Computed values

We ran DFT-r2SCAN on NiIr4ZnGa2 (P4/mmm) and found that its nearest-neighbour Ir–Ga distance is 2.58 angstrom, its nearest-neighbour Ni–Ir distance is 2.58 angstrom and its nearest-neighbour Ir–Zn distance is 2.61 angstrom.
When Sr4InGa (P-1) is calculated with DFT-r2SCAN, the minimum Ga–Ga interatomic distance is 2.56 angstrom, the nearest-neighbour Sr–Ga distance is 3.33 angstrom and the nearest-neighbour Sr–In distance is 3.45 angstrom.
We ran DFT-r2SCAN on Cs3AcAs2O8 (P-3m1, trigonal) and found that its nearest-neighbour As–O distance is 1.66 angstrom, its nearest-neighbour Ac–O distance is 2.48 angstrom and its nearest-neighbour Cs–O distance is 2.83 angstrom.
We ran r2SCAN+rVV10 on MnRbSb (P4/nmm, tetragonal) and found that its nearest-neighbour Mn–Sb distance is 2.80 angstrom and its nearest-neighbour Rb–Sb distance is 3.62 angstrom.
We ran DFT-r2SCAN on Pt2HoSi2 (P4/nmm, tetragonal) and found that its nearest-neighbour Pt–Si distance is 2.37 angstrom and its nearest-neighbour Ho–Si distance is 3.16 angstrom.
We ran DFT-r2SCAN on Al45Cr7 (C2/m, monoclinic) and found that its nearest-neighbour Cr–Al distance is 2.45 angstrom and its minimum Al–Al interatomic distance is 2.55 angstrom.
We ran DFT-r2SCAN on VCo2Pt6 (Fmmm) and found that its nearest-neighbour Co–Pt distance is 2.62 angstrom and its nearest-neighbour V–Pt distance is 2.63 angstrom.
When NpMnO4 (Cmmm, orthorhombic) is calculated with r2SCAN+U, the nearest-neighbour Np–O distance is 1.94 angstrom and the nearest-neighbour Mn–O distance is 2.04 angstrom.